r2SCAN meta-GGA run on CaPd5P (space group P4/mmm) finished: enthalpy of formation = -0.6 eV atom⁻¹
HSE06 hybrid DFT run on Li2HgSnSe4 (space group I-42m) finished: calculated smallest valence-to-conduction band separation at the same k-point = 1.78 eV, calculated SOC-corrected band gap = 1.64 eV, calculated direct band gap with SOC = 1.64 eV [measured: Li2HgSnSe4 (Pmn21): band gap 1.93 eV (single crystal)]
r2SCAN meta-GGA run on Zr6PtBi2 (space group P-62m) finished: B_0 = 117 GPa
r2SCAN+rVV10 run on C13H13NO2 (space group P-1) finished: avg. Bader vol. (C) = 8.8 Å3, avg. Bader vol. (H) = 6.4 Å3, avg. Bader vol. (O) = 15.8 Å3, avg. Bader vol. (N) = 17.8 Å3
r2SCAN meta-GGA run on LuNiAl4 (space group Cmcm) finished: real permittivity ε′ at 633 nm = 0.98, imaginary relative permittivity (2nk) at 633 nm = 27
r2SCAN meta-GGA run on Fe4CuZn5 (space group P4/mmm) finished: Fe 3d projected DOS at the Fermi level (states/eV per Fe atom) = 0.63, Cu 3d projected DOS at the Fermi level (states/eV per Cu atom) = 0.073, Zn 3d projected DOS at the Fermi level (states/eV per Zn atom) = 0.010
r2SCAN+rVV10 run on Tl2LaAcSe4 (space group P2/m) finished: out-of-plane hole effective mass (⊥ ab) = 0.26 m0, m_h* along b = 0.46 m0, hole eff. mass (a direction) = 0.47 m0
r2SCAN meta-GGA run on ScZr2In (space group I4/mmm) (remark: metallic, and in good metals electrons carry most of the heat) finished: B/G = 1.91, v_l = 4.85 km s⁻¹, transverse sound velocity = 2.69 km s⁻¹, v_m = 3.00 km s⁻¹, Debye temperature (Θ_D) = 316 K, lower limit of lattice thermal conductivity = 0.71 W/(m·K)
r2SCAN meta-GGA run on Pt8Al2Ge (space group C2/m) finished: density of states at the Fermi level with spin-orbit coupling = 0.37 per eV per atom
r2SCAN meta-GGA run on ScHf3Ru4 (space group Pmmm) finished: average interband ε₂ between 800 and 2500 nm = 13
r2SCAN meta-GGA run on YZn3As3 (space group Pnma) finished: non-SOC r2SCAN band gap = 0.34 eV
r2SCAN meta-GGA run on Eu3Ni4Ga4 (space group I-43m), 151Eu Mössbauer spectrum finished: Eu IS vs. EuF3 = -6.8 mm/s, Eu quadrupole interaction eQV_zz = -32.36 mm/s, principal EFG component V_zz at the Eu site = -25.7 ×10²¹ V/m²
r2SCAN meta-GGA run on LaMg3Ag (space group Pnma) finished: plasma frequency = 3.16 eV, √⟨v_F²⟩ = 3.73 ×10⁵ m/s, ρ·λ = 20.8 ×10⁻¹⁶ Ω m², min. plasma freq. = 2.11 eV, ħω_p (max) = 4.55 eV, figure of merit ρλ along the optimal transport axis = 11.0 ×10⁻¹⁶ Ω m²
r2SCAN meta-GGA run on La2Cu2Sn3 (space group Cmcm) finished: ε_2^inter(3 eV) = 15, ε_2^inter(5 eV) = 8.8
r2SCAN meta-GGA run on YRhZn11 (space group C2/m) finished: avg. Bader vol. (Y) = 15.9 Å3, avg. Bader vol. (Rh) = 18.4 Å3, avg. Bader vol. (Zn) = 14.8 Å3
r2SCAN meta-GGA run on CeNiSn3 (space group Cmmm) finished: V/N = 24 Å³/atom
r2SCAN meta-GGA run on ordered ScPt2Sn0.5Si0.5 (space group Amm2) finished: Sn 5p orbital occupancy per atom = 2.9, DOS-weighted average of E − E_F over occupied Sn 5p states = -4.29 eV, Si 3p orbital occupancy per atom = 2.9, DOS-weighted average of E − E_F over occupied Si 3p states = -4.66 eV
r2SCAN+U+rVV10 run on K2MoBrCl6 (space group P1) finished: formation energy relative to the convex hull = 147 meV per atom, calculated density = 2.45 g/cm³
r2SCAN meta-GGA run on LaMgZn4 (space group P6/mmm) finished: V/N = 20 Å³/atom
r2SCAN meta-GGA run on SrZnGe (space group P6_3/mmc) finished: solar absorptivity of the opaque material = 53 %, fraction of daylight transmitted by a 10-nm-thick film = 21 %, hyperbolic spectral bandwidth Δ(ħω) = 0.00 eV, average interband ε₂ between 800 and 2500 nm = 8.1
r2SCAN+rVV10 run on Sr2Sb2S5 (space group Ima2) finished: closest Sb–S contact distance = 2.41 Å, closest Sr–S contact distance = 2.91 Å
r2SCAN meta-GGA run on La2Au3Zn4Ga (space group P-4m2) finished: plasma frequency = 4.44 eV, √⟨v_F²⟩ = 4.95 ×10⁵ m/s, ρ·λ = 13.2 ×10⁻¹⁶ Ω m², min. plasma freq. = 2.85 eV, ħω_p (max) = 5.05 eV, figure of merit ρλ along the optimal transport axis = 10.3 ×10⁻¹⁶ Ω m²
r2SCAN+U run on Ca3Co(SeO3)4 (space group I41/a) finished: principal EFG component V_zz at the Co site = -0.75 ×10²¹ V/m², cobalt electric field gradient (EFG) asymmetry parameter = 0.00, magnitude of the Co quadrupole coupling constant = 7.62 MHz, highest NQR transition frequency for Co = 1.63 MHz, principal EFG component V_zz at the Se site = -34.8 ×10²¹ V/m², selenium electric field gradient (EFG) asymmetry parameter = 0.08
r2SCAN meta-GGA run on YMg5Ag6 (space group P2/m) finished: principal EFG component V_zz at the Y site = 2.63 ×10²¹ V/m², yttrium electric field gradient (EFG) asymmetry parameter = 0.57